First-principles data

A (010)-oriented surface of NbW3Ti2C6 (C2/m, no. 12) (4.6 Å film) was studied in GGA-PBEsol, where its density of electronic states g(E) within roughly 0.2 eV on either side of the Fermi level equals 0.512 states/eV per atom.